Computed values

Within DFT-r2SCAN, ScRbO2 (space group P63/mmc) is found to have a high-frequency dielectric constant ε∞ (r2SCAN) of 3.76.